Simulation summary

amorphous gallium-zinc oxide (1:5 Ga:Zn), Zn atom (bonded to 4 O at 1.94 to 2.02 Å), undefected host, quenched structure no. 1
functional: LAK on r2SCAN geometries
remark: such values missed their lab check; a learned potential made the glass
QCC C_Q for Zn-67: -13.1 MHz

TiAl (P4/mmm), free-standing (111) slab, 0.46 nm thick,, 2-atomic-layer film, indexed in the four-atom cell setting
functional: r²SCAN
remark: magnetic here, unlike the bulk, perhaps spuriously
relaxed interlayer spacing d_1,2 (layers numbered from the top): 2.280 Å

InP (F-43m) with Te on 3.12% of the P sites (6.1×10²⁰ cm⁻³), periodic array of neutral dopants, at the undoped r2SCAN+rVV10 lattice, no spin-orbit coupling
functional: r²SCAN
remark: the same calculation in HSE06 missed its lab check
theoretical shift in band-gap energy when the undoped host is given as many electrons, balanced by a uniform positive background charge: -0.010 eV

C54 TiSi2 (Fddd), silver incorporated on the titanium sublattice paired with a titanium vacancy defect (AgTi–VTi), in the energetically most favorable arrangement on its migration route
functional: PBEsol
remark: a rival form or path lies close; not checked against measurements
relaxation volume: -0.2 Å^3

Ge–Ge bond scission by HF2⁻ in water for the germanium model cluster GeH(GeH3)F–GeH3, explicit solvation by 3 further H2O, 1 mol dm⁻³ etchant, by an associative mechanism
functional: ωB97M-V/SMD//B3LYP-D4
remark: this method missed its lab check; ωB97M-V's barriers for Ge and SiGe are far above those from measured etch rates
ΔG‡ at 25 °C (maximum rise in G from the reactants or any prior minimum): 137.5 kJ mol⁻¹
log10 of the Eyring rate constant per bond (s⁻¹) at 25 °C and 1 M etchant: -11.3
log k2 (Eyring, per bond, k2 in M⁻¹ s⁻¹, 25 °C, infinite dilution): -11.3

lone magnesium adatom on the graphene surface
functional: transition-state theory on rev-vdW-DF2
remark: the same calculation in r2SCAN+rVV10 missed its lab check on barriers; the prefactor is assumed, and may be tenfold off; only a scale, as the barrier is under 3 kT
single-path hopping rate in the most favorable direction at 25 °C: 5.7e+12 s⁻¹
single-path hopping rate in the most favorable direction at 100 °C: 7.3e+12 s⁻¹
single-path hopping rate in the most favorable direction at 250 °C: 1e+13 s⁻¹
single-path hopping rate in the most favorable direction at 400 °C: 1.4e+13 s⁻¹

the reaction N2H4* → NH2NH* + H* on Mo(110) precovered with 1.7 PhEt per nm², 1.75 nm² cell, PhEt: ethylbenzene
functional: optB88-vdW//rev-vdW-DF2
remark: the same calculation in rev-vdW-DF2 missed its lab check on clean surfaces' barriers; the search may have missed a lower arrangement of the layer; any barrier to entering the layer is left out
ETS − E(gas-phase reactant): -0.81 eV

α-Ti (P63/mmc), Ti migration by the vacancy mechanism, path: a nearest-neighbour hop in the basal plane
functional: RPBE
remark: the same calculation in PBEsol missed its lab check
activation volume for migration (positive when the barrier increases with pressure): -1.5 Å^3
rate of change of the diffusion barrier with equibiaxial tensile strain in the (001) plane: 9 meV/%
lowest (signed) strain coefficient of the migration energy among orientations, under uniaxial tension along [100]: -48 meV/%
upper limit over orientations of the slope of hopping barrier versus tensile strain, uniaxial loading along [100]: 74 meV/%

Ir(111), with a quarter layer of O in fcc hollows (2×2), surface Ir atom (bonded to 9 Ir, and to C of the adsorbate; 1.2 Å below the adsorbate-free surface's top heavy atom) beside intact adsorbed pyrrole, coverage 0.98 per nm²
functional: r2SCAN ΔSCF on r2SCAN+rVV10 geometries
remark: its lab check passed, but had no case like this; a bond of the surface opens
BE(Ir 4f7/2) relative to the Fermi edge with single-line experimental calibration: 60.68 eV
Ir 4f7/2 core-level shift with respect to the substrate line: -0.13 eV
Ir 4f7/2 XPS shift due to initial-state effects, measured from the substrate's own peak: -0.26 eV
final-state relaxation term in BE(Ir 4f7/2) − BE(substrate Ir 4f7/2): 0.13 eV

wurtzite AlN (P63mc), sodium at an interstitial site (Na_i), in the energetically most favorable arrangement on its migration route
functional: r²SCAN
remark: depends on the cell's size; not checked against measurements
relaxation volume of the defect with charge +1, electron chemical potential at the VBM: 10.1 Å^3
Ω_rel for q = +1 with EF at the conduction-band minimum: 16.9 Å^3

gas-phase dissociative electron attachment e⁻ + As(iPr)Cl2 → As(iPr)Cl + Cl⁻
functional: CCSD(T)//ωB97X-D3(BJ)
remark: not checked against measurements
thermodynamic energy threshold E_thr at 0 K: -0.21 eV

thermal ALD of CoSi2 on Si-terminated CoSi2(111) from CoCp(CO)2, then Si3H8, doses: 10 Pa for 2 s then 100 Pa for 10 s, with 5 s purges
functional: a mean-field microkinetic model on RPBE//rev-vdW-DF2 (worse than guessing on published processes)
remark: this model missed its lab check; growth from the precursor alone may be false; the model has no sink for the precursor's carbon, so any that stays limits growth; no growth of CoSi2; that may be false, as this functional puts deposition too far uphill
net per-cycle Co growth at 100 °C: 0.00 atoms/nm²
net per-cycle Si growth at 100 °C: 0.00 atoms/nm²
net per-cycle Co growth at 200 °C: 0.00 atoms/nm²
net per-cycle Si growth at 200 °C: 0.00 atoms/nm²
net per-cycle Co growth at 300 °C: 0.00 atoms/nm²
net per-cycle Si growth at 300 °C: 0.00 atoms/nm²